Calculated properties

HISS run on hydrogen interstitial (H_i) in low-density amorphous InGaZnO4, density 5.53 g/cc, averaged over samples, EF at the CBM, relative to ½H2 (remark: a learned potential made the glass; not checked against measurements) finished: formation energy at the most stable site (charge +1) = -0.75 eV, formation energy at the most stable site (charge -1, counting only the hydride at -1) = 0.09 eV